Relaxed structures from a DFT study of an adlayer of dmap on Ni/Si-terminated NiSi(010) (axes b < a < c)

They can include metastable forms and reference structures, such as a clean host or a free molecule. Learned potentials proposed many of the starting structures, and made any amorphous part.

A slab (C15H36N3Ni60O3Si60), relaxed in rev-vdW-DF2 with the first 48 atoms held:
177
Lattice="15.2252 0 0 -4.7476 11.3801 0 0 0 27.5" pbc="T T F"
Ni 6.304 1.151 6
Ni 13.917 1.151 6
Ni 0.941 2.584 6
Ni 8.554 2.584 6
Si 3.21 2.788 6
Si 10.822 2.788 6
Si -1.292 3.429 6
Si 6.32 3.429 6
Ni 2.184 4.944 6
Ni 9.797 4.944 6
Ni 4.434 6.378 6
Ni 12.046 6.378 6
Si -0.91 6.582 6
Si 6.702 6.582 6
Si 2.2 7.222 6
Si 9.813 7.222 6
Ni -1.936 8.738 6
Ni 5.677 8.738 6
Ni 0.314 10.171 6
Ni 7.926 10.171 6
Si 2.582 10.375 6
Si 10.195 10.375 6
Si -1.92 11.015 6
Si 5.693 11.015 6
Si 4.785 0.365 7.682
Si 12.397 0.365 7.682
Si 0.283 1.005 7.682
Si 7.895 1.005 7.682
Ni 2.552 1.209 7.682
Ni 10.164 1.209 7.682
Ni 4.801 2.643 7.682
Ni 12.414 2.643 7.682
Si 0.665 4.158 7.682
Si 8.277 4.158 7.682
Si 3.775 4.798 7.682
Si 11.388 4.798 7.682
Ni -1.569 5.003 7.682
Ni 6.044 5.003 7.682
Ni 0.681 6.436 7.682
Ni 8.294 6.436 7.682
Si 4.157 7.952 7.682
Si 11.77 7.952 7.682
Si -0.345 8.592 7.682
Si 7.268 8.592 7.682
Ni 1.924 8.796 7.682
Ni 9.537 8.796 7.682
Ni -3.439 10.229 7.682
Ni 4.174 10.229 7.682
Ni 8.566 2.562 9.333
Si 3.175 2.84 9.29
Si 6.353 3.389 9.297
Ni 2.155 4.965 9.345
Ni 4.415 6.384 9.342
Si 6.687 6.596 9.325
Si -1.904 10.951 9.305
Ni 6.318 1.117 9.358
Ni 13.893 1.157 9.394
Ni 0.911 2.604 9.366
Si 10.839 2.781 9.366
Si -1.326 3.454 9.401
Ni 9.802 4.944 9.378
Ni 12.05 6.373 9.399
Si -0.904 6.526 9.388
Si 2.181 7.241 9.382
Si 9.805 7.238 9.379
Ni -1.92 8.695 9.387
Ni 5.652 8.737 9.376
Ni 0.344 10.137 9.361
Ni 7.899 10.17 9.397
Si 2.617 10.342 9.397
Si 10.164 10.348 9.361
Si 5.641 10.999 9.361
Si 4.746 0.401 10.947
Ni 2.576 1.219 10.853
Ni 4.795 2.657 10.912
Ni 6.041 4.983 10.924
Si 12.294 0.413 11.014
Si 0.34 0.951 10.957
Ni 10.128 1.193 11.025
Si 8.199 4.162 10.967
Si 3.792 4.747 10.976
Si 11.432 4.785 11.026
Ni 8.269 6.444 11.008
Si 11.727 8.004 11.01
Si -0.279 8.546 11.035
Si 7.296 8.539 11.003
Ni -3.451 10.254 11.034
Si 7.885 1.019 11.06
Ni 12.399 2.676 11.127
Si 0.686 4.173 11.06
Ni 0.665 6.425 11.106
Si 4.175 7.95 11.052
Ni 1.975 8.776 11.141
Ni -1.52 4.979 11.219
Ni 9.557 8.783 11.156
Ni 4.128 10.257 11.2
Ni 13.916 1.071 12.407
Ni 9.713 4.954 12.446
Ni 6.194 1.183 12.521
Ni 0.997 2.476 12.473
Si 10.617 2.895 12.542
Ni 4.465 6.258 12.532
Ni 11.951 6.396 12.496
Ni 5.705 8.673 12.531
Ni -1.942 8.759 12.454
Ni 0.245 10.202 12.48
Ni 7.874 10.163 12.451
Ni 8.396 2.632 12.561
Ni 2.256 4.788 12.575
Si 6.672 6.577 12.645
Si 2.346 7.033 12.573
Si -1.843 11.081 12.581
Si 3.277 2.71 12.676
Si -1.139 3.282 12.711
Si 6.26 3.474 12.687
Si 10.145 10.439 12.72
Si 2.458 10.504 12.743
Si 5.744 10.953 12.739
Si -1.016 6.678 12.773
Si 9.818 7.18 12.75
O 10.133 0.467 14.141
H 1.024 5.147 14.119
H -3.094 8.879 14.092
O -0.606 6.38 14.408
O 10.581 10.225 14.351
H 4.625 9.025 14.625
H 11.673 3.764 14.705
H 12.584 5.304 14.708
H 12.759 1.681 14.831
N -1.452 3.546 14.786
H 7.444 8.014 14.814
H 3.134 8.089 14.755
H 8.514 9.448 14.808
N 2.845 10.177 14.839
C 0.319 5.45 14.938
N 9.508 7.558 14.87
H 0.976 9.157 14.864
C -3.76 9.273 14.906
H 7.697 0.891 15.056
H 14.527 1.573 15.061
C 12.538 4.293 15.131
H 9.986 5.502 15.121
H 8.242 5.869 15.082
C 3.651 8.976 15.141
C 8.367 8.445 15.225
H 0.891 10.901 15.242
C 13.629 2.155 15.307
C 9.692 0.163 15.449
C 9.218 6.217 15.448
C 1.475 9.984 15.393
C 8.174 0.003 15.508
H 0.529 3.406 15.469
C -0.282 4.153 15.491
H 11.489 7.227 15.507
C 10.761 8.055 15.522
H -2.294 10.74 15.484
H 1.685 6.958 15.632
H 5.445 10.627 15.821
H 9.614 2.259 15.99
C 1.13 6.107 16.042
C -2.88 9.937 15.954
H 12.44 4.347 16.231
H 3.802 8.88 16.232
H 8.294 8.511 16.326
C 10.073 1.329 16.362
H 11.162 1.458 16.369
H 13.49 2.195 16.402
H -2.181 9.207 16.394
H -0.594 4.294 16.544
H 1.856 5.401 16.474
H 9.205 6.289 16.55
H 1.548 9.752 16.47
H 10.5 8.263 16.578
H 3.134 11.33 16.574
H 0.46 6.471 16.838
H -3.501 10.37 16.755
H 9.738 1.15 17.394

A slab (C20H48N4Ni60O4Si60), relaxed in rev-vdW-DF2 with the first 48 atoms held:
196
Lattice="15.2252 0 0 -4.7476 11.3801 0 0 0 27.5" pbc="T T F"
Ni 6.304 1.151 6
Ni 13.917 1.151 6
Ni 0.941 2.584 6
Ni 8.554 2.584 6
Si 3.21 2.788 6
Si 10.822 2.788 6
Si -1.292 3.429 6
Si 6.32 3.429 6
Ni 2.184 4.944 6
Ni 9.797 4.944 6
Ni 4.434 6.378 6
Ni 12.046 6.378 6
Si -0.91 6.582 6
Si 6.702 6.582 6
Si 2.2 7.222 6
Si 9.813 7.222 6
Ni -1.936 8.738 6
Ni 5.677 8.738 6
Ni 0.314 10.171 6
Ni 7.926 10.171 6
Si 2.582 10.375 6
Si 10.195 10.375 6
Si -1.92 11.015 6
Si 5.693 11.015 6
Si 4.785 0.365 7.682
Si 12.397 0.365 7.682
Si 0.283 1.005 7.682
Si 7.895 1.005 7.682
Ni 2.552 1.209 7.682
Ni 10.164 1.209 7.682
Ni 4.801 2.643 7.682
Ni 12.414 2.643 7.682
Si 0.665 4.158 7.682
Si 8.277 4.158 7.682
Si 3.775 4.798 7.682
Si 11.388 4.798 7.682
Ni -1.569 5.003 7.682
Ni 6.044 5.003 7.682
Ni 0.681 6.436 7.682
Ni 8.294 6.436 7.682
Si 4.157 7.952 7.682
Si 11.77 7.952 7.682
Si -0.345 8.592 7.682
Si 7.268 8.592 7.682
Ni 1.924 8.796 7.682
Ni 9.537 8.796 7.682
Ni -3.439 10.229 7.682
Ni 4.174 10.229 7.682
Ni 13.912 1.117 9.338
Ni 0.954 2.555 9.345
Si -1.285 3.361 9.284
Si -0.919 6.637 9.309
Si 2.204 7.203 9.339
Ni 6.289 1.147 9.362
Ni 8.545 2.578 9.369
Si 10.806 2.749 9.361
Si 3.214 2.754 9.367
Si 6.284 3.43 9.378
Ni 2.193 4.928 9.379
Ni 9.777 4.947 9.363
Ni 4.445 6.371 9.386
Ni 12.015 6.395 9.354
Si 6.722 6.566 9.385
Si 9.774 7.226 9.376
Ni 5.685 8.735 9.401
Ni -1.956 8.758 9.357
Ni 0.3 10.172 9.383
Ni 7.927 10.163 9.396
Si 10.203 10.335 9.377
Si 2.577 10.358 9.363
Si -1.939 11.031 9.368
Si 5.689 11.028 9.384
Ni -1.581 5.011 10.808
Si 0.58 4.208 10.919
Si 11.414 4.731 10.947
Si 4.738 0.37 11.036
Si 12.395 0.415 11.017
Si 0.318 0.992 10.994
Si 7.943 0.967 10.984
Ni 12.405 2.671 11.038
Si 8.237 4.219 10.978
Si 3.813 4.755 11.023
Ni 0.668 6.464 11.023
Si 4.093 7.982 11.006
Si 11.758 7.983 11.02
Si -0.333 8.523 10.995
Si 7.3 8.544 11.043
Ni 1.925 8.752 11.046
Ni 2.57 1.167 11.127
Ni 4.751 2.633 11.104
Ni 6.06 5.013 11.099
Ni 9.561 8.778 11.123
Ni -3.431 10.243 11.1
Ni 4.18 10.243 11.061
Ni 10.218 1.188 11.16
Ni 8.27 6.475 11.16
Ni 0.845 2.644 12.436
Ni 8.552 2.582 12.421
Ni 2.112 4.933 12.429
Ni 12.042 6.286 12.436
Ni 6.298 1.097 12.479
Ni 13.921 1.231 12.49
Ni 9.814 4.887 12.456
Ni 4.344 6.371 12.482
Ni -1.907 8.534 12.539
Ni 5.641 8.659 12.5
Ni 0.274 10.091 12.461
Ni 7.862 10.167 12.49
Si 6.432 3.319 12.57
Si -1.226 3.563 12.611
Si 2.486 10.422 12.578
Si 10.092 10.55 12.595
Si 3.054 2.856 12.681
Si 10.809 2.863 12.735
Si -0.94 6.404 12.675
Si 9.943 7.13 12.697
Si -1.86 10.82 12.721
Si 5.725 10.925 12.727
Si 6.598 6.578 12.817
Si 2.201 7.195 12.766
H 8.612 4.895 14.034
H 12.706 1.216 14.088
O 1.806 7.751 14.333
O -2.295 11.288 14.289
O 11.228 2.635 14.373
O 7.112 6.272 14.426
H 4.945 1.229 14.456
H 8.015 0.483 14.691
H 9.123 1.886 14.694
N 3.399 2.625 14.778
H 5.198 3.735 14.78
H 3.713 4.712 14.773
N 9.708 7.573 14.79
H 7.739 8.375 14.78
H 11.301 8.979 14.818
H 9.061 9.587 14.781
N 5.318 11.351 14.809
C 12.063 1.629 14.911
C 8.197 5.488 14.895
H 0.276 10.235 14.944
H 11.806 7.273 15.006
H 3.981 9.722 14.972
C 8.939 0.892 15.119
H 1.422 1.888 15.054
H 1.601 3.661 15.132
H 1.872 5.843 15.145
H 5.703 9.274 15.092
C 4.15 1.405 15.209
C 4.183 3.813 15.191
H 4.179 6.964 15.161
C 8.726 8.62 15.18
H -0.124 5.167 15.255
C 11.043 8.015 15.284
C 3.314 0.142 15.396
C 2.059 2.706 15.417
C 4.954 10.027 15.379
C 11.302 0.439 15.509
H 13.631 2.973 15.499
H 7.111 3.708 15.48
H 10.243 5.649 15.46
C 9.355 6.301 15.489
C 2.025 6.893 15.466
H 7.256 10.97 15.533
H -1.076 9.407 15.734
C -0.51 10.349 15.71
C 7.736 4.483 15.943
C 12.979 2.224 15.968
C 3.453 7.053 15.986
H -1.656 5.302 16.12
H 8.84 0.977 16.218
H 4.645 1.63 16.174
C -0.575 5.488 16.204
H 2.634 0.287 16.257
H 4.227 3.867 16.294
H 8.681 8.671 16.284
H 13.616 1.445 16.419
H 8.607 3.983 16.397
N -0.348 6.905 16.436
H 11 8.135 16.381
H 2.17 2.659 16.515
H 9.146 6.561 16.545
H 3.574 8.041 16.454
H 4.896 10.106 16.48
H 11.005 0.664 16.552
C 1.063 7.227 16.609
H 7.163 4.994 16.733
H 3.685 6.29 16.745
H -0.024 10.503 16.688
H 12.387 2.707 16.762
H 1.146 8.31 16.805
H -0.174 4.855 17.035
H 1.459 6.702 17.517
H -2.161 7.129 17.472
C -1.088 7.328 17.615
H -0.951 8.404 17.79
H -0.759 6.786 18.534

A slab (C20H48N4Ni60O4Si60), relaxed in rev-vdW-DF2 with the first 48 atoms held:
196
Lattice="15.2252 0 0 -4.7476 11.3801 0 0 0 27.5" pbc="T T F"
Ni 6.304 1.151 6
Ni 13.917 1.151 6
Ni 0.941 2.584 6
Ni 8.554 2.584 6
Si 3.21 2.788 6
Si 10.822 2.788 6
Si -1.292 3.429 6
Si 6.32 3.429 6
Ni 2.184 4.944 6
Ni 9.797 4.944 6
Ni 4.434 6.378 6
Ni 12.046 6.378 6
Si -0.91 6.582 6
Si 6.702 6.582 6
Si 2.2 7.222 6
Si 9.813 7.222 6
Ni -1.936 8.738 6
Ni 5.677 8.738 6
Ni 0.314 10.171 6
Ni 7.926 10.171 6
Si 2.582 10.375 6
Si 10.195 10.375 6
Si -1.92 11.015 6
Si 5.693 11.015 6
Si 4.785 0.365 7.682
Si 12.397 0.365 7.682
Si 0.283 1.005 7.682
Si 7.895 1.005 7.682
Ni 2.552 1.209 7.682
Ni 10.164 1.209 7.682
Ni 4.801 2.643 7.682
Ni 12.414 2.643 7.682
Si 0.665 4.158 7.682
Si 8.277 4.158 7.682
Si 3.775 4.798 7.682
Si 11.388 4.798 7.682
Ni -1.569 5.003 7.682
Ni 6.044 5.003 7.682
Ni 0.681 6.436 7.682
Ni 8.294 6.436 7.682
Si 4.157 7.952 7.682
Si 11.77 7.952 7.682
Si -0.345 8.592 7.682
Si 7.268 8.592 7.682
Ni 1.924 8.796 7.682
Ni 9.537 8.796 7.682
Ni -3.439 10.229 7.682
Ni 4.174 10.229 7.682
Ni 2.177 4.938 9.334
Ni 9.789 4.938 9.334
Si -0.932 6.549 9.343
Si 6.681 6.548 9.343
Si 2.192 7.219 9.342
Si 9.804 7.219 9.342
Ni 6.3 1.151 9.394
Ni 13.913 1.152 9.394
Ni 0.943 2.582 9.365
Ni 8.555 2.582 9.365
Si 3.217 2.775 9.355
Si 10.83 2.775 9.355
Si -1.301 3.436 9.371
Si 6.311 3.435 9.371
Ni 4.426 6.365 9.369
Ni 12.039 6.365 9.369
Ni -1.946 8.728 9.385
Ni 5.667 8.728 9.385
Ni 0.306 10.17 9.384
Ni 7.919 10.17 9.384
Si 2.587 10.369 9.369
Si 10.199 10.369 9.369
Si -1.946 10.999 9.358
Si 5.667 10.999 9.357
Si 4.721 0.401 11.009
Si 12.334 0.402 11.009
Si 0.318 0.976 11.009
Si 7.932 0.975 11.008
Ni 2.563 1.194 11.041
Ni 10.176 1.194 11.04
Si 0.652 4.18 11.01
Si 8.265 4.18 11.01
Si 3.801 4.757 10.989
Si 11.413 4.758 10.989
Ni 0.66 6.428 11.005
Ni 8.272 6.428 11.006
Si 4.11 8 10.984
Si 11.722 8.001 10.984
Si -0.306 8.529 10.993
Si 7.307 8.528 10.993
Ni 1.933 8.799 11.041
Ni 9.545 8.799 11.041
Ni 4.804 2.659 11.073
Ni 12.416 2.66 11.072
Ni -1.536 4.97 11.127
Ni 6.077 4.969 11.127
Ni -3.473 10.262 11.139
Ni 4.141 10.262 11.139
Ni 4.416 6.368 12.433
Ni 12.029 6.369 12.434
Ni 6.283 1.085 12.499
Ni 13.895 1.088 12.499
Ni 0.9 2.554 12.488
Ni 8.513 2.553 12.488
Ni 2.18 4.909 12.511
Ni 9.793 4.909 12.512
Si 2.286 7.119 12.535
Si 9.899 7.119 12.535
Ni -1.953 8.701 12.451
Ni 5.66 8.7 12.452
Ni 0.247 10.14 12.454
Ni 7.859 10.14 12.453
Si 3.119 2.876 12.618
Si 10.733 2.876 12.619
Si 6.406 3.348 12.709
Si -1.206 3.351 12.71
Si 6.66 6.649 12.671
Si -0.952 6.652 12.67
Si 2.478 10.402 12.716
Si 10.088 10.404 12.716
Si -1.881 10.958 12.717
Si 5.732 10.958 12.717
O 2.456 0.312 14.2
O 10.072 0.317 14.198
O -0.303 6.329 14.221
O 7.306 6.32 14.221
H 4.696 5.158 14.658
H 12.314 5.169 14.659
H -3.423 8.417 14.694
H 4.222 8.43 14.677
H 5.728 1.693 14.92
H 13.346 1.705 14.926
N 6.21 3.746 14.915
N -1.398 3.757 14.917
H 0.76 9.247 14.9
H 8.35 9.281 14.902
N 2.758 9.942 14.947
H 2.581 7.84 15.004
H 10.151 7.85 15.01
N 10.357 9.95 14.953
H 0.365 2.628 15.117
H 7.974 2.618 15.116
H 4.327 2.781 15.061
H 11.944 2.793 15.065
H 0.619 4.381 15.102
H 8.226 4.372 15.104
H -1.923 7.128 15.232
H 5.684 7.116 15.231
H 0.941 10.986 15.229
H 8.553 11.017 15.228
H 0.259 0.593 15.344
H 7.867 0.589 15.337
C -2.051 5.027 15.342
C 5.557 5.016 15.341
C -1.188 6.302 15.333
C 6.419 6.291 15.333
C 3.313 8.615 15.27
C 10.892 8.615 15.28
C 5.367 2.627 15.385
C 12.984 2.639 15.389
H -2.174 9.98 15.371
C 1.365 9.996 15.437
H 5.452 9.995 15.383
C 8.963 10.023 15.439
C -2.573 11.013 15.411
C 5.042 11.025 15.413
C -0.037 3.587 15.473
C 7.57 3.576 15.473
C -4.085 10.998 15.656
C 3.53 10.998 15.652
H 3.937 0.437 16.369
H 11.542 0.468 16.375
H 5.151 4.876 16.363
H 12.769 4.888 16.364
H 3.538 8.549 16.354
H 11.108 8.547 16.366
H 5.418 2.556 16.488
H 13.035 2.57 16.492
H 1.341 9.794 16.526
H 8.934 9.823 16.528
C 2.858 0.382 16.554
C 10.462 0.407 16.555
H 2.469 1.41 16.623
H 10.065 1.433 16.614
H -0.08 3.588 16.579
H 7.526 3.576 16.578
C -0.391 6.577 16.607
C 7.215 6.567 16.607
H 0.028 7.592 16.555
H 7.636 7.581 16.553
H 0.443 5.876 16.741
H 8.048 5.865 16.744
H -4.273 10.869 16.742
H 3.339 10.868 16.737
H -1.045 6.521 17.491
H 6.56 6.515 17.491
H -2.054 11.255 17.518
H 5.548 11.285 17.52

A slab (C20H48N4Ni60O4Si60), relaxed in rev-vdW-DF2 with the first 48 atoms held:
196
Lattice="15.2252 0 0 -4.7476 11.3801 0 0 0 27.5" pbc="T T F"
Ni 6.304 1.151 6
Ni 13.917 1.151 6
Ni 0.941 2.584 6
Ni 8.554 2.584 6
Si 3.21 2.788 6
Si 10.822 2.788 6
Si -1.292 3.429 6
Si 6.32 3.429 6
Ni 2.184 4.944 6
Ni 9.797 4.944 6
Ni 4.434 6.378 6
Ni 12.046 6.378 6
Si -0.91 6.582 6
Si 6.702 6.582 6
Si 2.2 7.222 6
Si 9.813 7.222 6
Ni -1.936 8.738 6
Ni 5.677 8.738 6
Ni 0.314 10.171 6
Ni 7.926 10.171 6
Si 2.582 10.375 6
Si 10.195 10.375 6
Si -1.92 11.015 6
Si 5.693 11.015 6
Si 4.785 0.365 7.682
Si 12.397 0.365 7.682
Si 0.283 1.005 7.682
Si 7.895 1.005 7.682
Ni 2.552 1.209 7.682
Ni 10.164 1.209 7.682
Ni 4.801 2.643 7.682
Ni 12.414 2.643 7.682
Si 0.665 4.158 7.682
Si 8.277 4.158 7.682
Si 3.775 4.798 7.682
Si 11.388 4.798 7.682
Ni -1.569 5.003 7.682
Ni 6.044 5.003 7.682
Ni 0.681 6.436 7.682
Ni 8.294 6.436 7.682
Si 4.157 7.952 7.682
Si 11.77 7.952 7.682
Si -0.345 8.592 7.682
Si 7.268 8.592 7.682
Ni 1.924 8.796 7.682
Ni 9.537 8.796 7.682
Ni -3.439 10.229 7.682
Ni 4.174 10.229 7.682
Ni 2.182 4.935 9.347
Ni 9.784 4.935 9.329
Si -0.94 6.554 9.337
Si 2.199 7.215 9.337
Si 9.793 7.212 9.348
Si -1.94 10.994 9.348
Ni 13.91 1.148 9.393
Ni 6.302 1.157 9.394
Ni 0.941 2.579 9.363
Ni 8.552 2.583 9.367
Si 3.221 2.775 9.357
Si 10.825 2.772 9.354
Si -1.31 3.431 9.368
Si 6.31 3.445 9.38
Ni 4.435 6.367 9.366
Ni 12.033 6.363 9.37
Si 6.692 6.539 9.36
Ni -1.949 8.729 9.381
Ni 5.672 8.727 9.383
Ni 0.31 10.172 9.383
Ni 7.919 10.169 9.384
Si 2.591 10.381 9.367
Si 10.201 10.366 9.366
Si 5.665 11 9.358
Si 4.728 0.395 11.016
Si 12.33 0.4 11.007
Si 0.317 0.964 10.998
Si 7.932 0.984 11.017
Ni 2.562 1.183 11.023
Ni 10.171 1.199 11.048
Si 0.621 4.183 10.988
Si 8.275 4.169 11.022
Si 3.829 4.764 10.987
Si 11.401 4.751 10.985
Ni 0.652 6.435 10.993
Ni 8.267 6.423 11.046
Si 4.113 8.01 10.976
Si 11.726 8.002 10.982
Si -0.306 8.533 10.987
Si 7.31 8.522 10.992
Ni 1.936 8.804 11.016
Ni 9.55 8.8 11.036
Ni 4.812 2.653 11.08
Ni 12.403 2.656 11.075
Ni -1.55 4.968 11.119
Ni -3.462 10.262 11.139
Ni 4.15 10.268 11.14
Ni 6.096 4.976 11.167
Ni 2.162 4.919 12.448
Ni 4.412 6.39 12.425
Ni 12.027 6.362 12.42
Ni 7.874 10.137 12.446
Ni 6.292 1.063 12.511
Ni 13.896 1.083 12.492
Ni 0.882 2.554 12.462
Ni 8.486 2.556 12.535
Ni 9.799 4.909 12.525
Si 2.275 7.134 12.528
Si 9.904 7.13 12.536
Ni -1.945 8.703 12.454
Ni 5.671 8.695 12.455
Ni 0.265 10.131 12.46
Si 3.089 2.873 12.562
Si 10.72 2.868 12.633
Si -1.221 3.347 12.702
Si 6.353 3.331 12.724
Si -0.954 6.647 12.661
Si 2.499 10.38 12.724
Si 10.105 10.408 12.712
Si -1.86 10.96 12.721
Si 5.751 10.954 12.711
Si 6.657 6.656 12.757
O 10.117 0.301 14.201
O 2.52 0.377 14.189
H 8.614 5.035 14.177
O -0.326 6.311 14.217
O 7.107 6.429 14.397
H 12.288 5.119 14.645
H -3.064 8.715 14.561
H 3.856 4.322 14.687
H 4.99 5.704 14.683
H 4.306 8.394 14.741
N 5.896 3.77 14.792
H 10.633 7.867 14.778
H 13.372 1.666 14.91
H 4.539 2.155 14.912
N -1.401 3.731 14.897
H 8.578 9.008 14.873
H 0.828 9.222 14.948
N 10.476 9.963 14.87
C 7.906 5.411 14.963
H 2.652 7.811 15.014
N 2.827 9.913 14.981
H 6.26 1.707 15.056
H 0.388 2.642 15.081
H 11.958 2.735 15.055
H 0.599 4.401 15.086
C 4.79 4.713 15.109
C 11.219 8.722 15.136
H 0.202 0.643 15.209
H -1.971 7.088 15.203
H 8.546 10.754 15.227
C 5.504 2.452 15.344
C -2.073 4.99 15.326
C -1.227 6.276 15.318
C 3.379 8.582 15.305
H 1.008 10.96 15.275
H 7.957 0.566 15.37
C 13.001 2.597 15.374
H 7.842 3.334 15.441
C -0.036 3.586 15.45
C 9.099 9.822 15.403
H 5.526 9.964 15.362
C 5.117 10.992 15.414
C -2.571 11.194 15.441
C 7.142 4.187 15.494
C 1.436 9.971 15.481
H -2.105 10.196 15.552
C -4.092 11.094 15.584
H 9.406 6.751 15.739
C 3.61 10.966 15.678
C 8.729 5.976 16.11
H 4.703 4.801 16.209
H 11.423 8.617 16.22
H 11.636 0.422 16.349
H 12.751 4.843 16.349
H 2.367 1.741 16.434
H 5.428 2.52 16.445
H 3.574 8.509 16.394
C 10.559 0.361 16.549
H 3.821 0.714 16.518
H 13.06 2.532 16.476
H -0.038 7.586 16.543
H 9.14 9.601 16.486
C 2.725 0.706 16.554
H 10.166 1.388 16.625
H -0.078 3.574 16.555
H 6.865 4.345 16.555
H 9.337 5.185 16.58
C -0.451 6.569 16.601
H 1.419 9.769 16.57
H -4.339 10.982 16.658
H 0.386 5.875 16.754
H 3.433 10.836 16.766
H 8.066 6.416 16.873
H 2.418 0.334 17.544
H -1.117 6.517 17.476
H 5.664 11.23 17.513
